{"compound": "TlInCdGeSe4", "space_group": "I222, orthorhombic", "method": "rev-vdW-DF2", "remark": "doubtful: the cell and its end members may not have kept one structure", "Tl2CdGeSe4–In2CdGeSe4 mixing energy (I-42m endmembers as reference) [meV atom⁻¹]": 0.855}